Calculations on Co in an interstitial position (Co_i) in a-N57.14Si42.86 with hybrid DFT (HSE06) (remark: this method missed its lab check in oxides; a learned potential made the glass) yield a standard deviation over sites of the vertical level above valence band (charge 0 to +1) of 0.31 eV.

Calculations on Fe8Mn (No. 139) with r2SCAN+SOC yield an orbital moments (spins along c, Mn) of 0.003 μB and an orbital moments (spins along a, Mn) of 0.007 μB.

With DFT (r2SCAN), we obtain for InLa2Si (No. 38) a net magnetic moment of 0.01 μB per atom.

Calculations on a neutral Ca-site vacancy (V_Ca) in AgCu2Ca2 (No. 15) (Ca-rich limit) with DFT (r2SCAN) yield a unrelaxed formation energy of 2.23 eV.